Simulation summary

MoS3SeW (Cm), +1.5% biaxial strain in (100), no Poisson relaxation by GFN1-xTB (tight binding) (remark: doubtful: it relaxed to a cell whose proportions differ from the given one's by over 8%) → conduction-band effective mass 0.74 m_e